clean Ir(111), surface Ir atom (bonded to 9 Ir, and to 2 C of the adsorbate; 0.2 Å above the adsorbate-free surface's top heavy atom; one of 2 alike) beside intact adsorbed pyrrole, coverage 0.98 per nm²; r²SCAN ΔSCF on r²SCAN+rVV10 geometries (remark: its lab check passed, but had no case like this); core-level Ir 4f7/2 binding energy (from the Fermi level, calibrated to one measured line) 60.73 eV; core-level Ir 4f7/2 binding-energy shift (relative to the substrate's own line) -0.08 eV; initial-state part of the Ir 4f7/2 shift (relative to the substrate's own line) -0.32 eV; final-state (screening) part of the Ir 4f7/2 shift (relative to the substrate's own line) 0.24 eV